Computed values

Calculations on the Au-Ag-Cu compound Au₄AgCu₂ in Pbam with MS-PBEl yield an electronic density of states near the Fermi level (within about 0.4 eV) of 0.316 states/eV per atom.
Calculations on the (100) surface plane of Pb₃SSeTe in C2/m (slab thickness = 13.0 Å) with DFT-LDA yield an EA of 3.88 eV.
With DFT-LDA, we obtain for a neutral vacancy on the Sn sublattice in Sc₁₀Sn₃Sb₃ (scandium tin antimonide) in P-62m (pure-element reservoirs, 32-atom supercell) (remark: doubtful: it includes the strain energy of another functional's geometry) a defect formation enthalpy ΔHf of 3.85 eV.
Calculations on the (101) surface of Ti4Rh5Al in P4/mmm (5.7 Å film) with HSE yield a WF of 4.02 eV.
Calculations on the (001) surface plane of BaSe₃Si in C2/m (slab thickness = 10.7 Å) with r²SCAN yield an E_surf of 0.16 J m-2.
With HSE, we obtain for the (010) surface plane of Pd-Cu-Zn compound PdCu₅Zn₆ in Cmmm (slab thickness = 17.2 Å) a calculated band gap of 0.00 eV.
Calculations on a neutral vacancy on the Ir sublattice in IrGaO₄ (iridium gallium oxide) in I4₁md (pure-element reservoirs, 24-atom supercell) with DFT-LDA (remark: doubtful: it includes the strain energy of another functional's geometry) yield a defect formation enthalpy ΔHf of 8.35 eV.
With TASK, we obtain for the (10-10) surface plane of Sc-Pd-Ga compound ScPdGa in P-62m (slab thickness = 6.3 Å) a WF of 3.16 eV.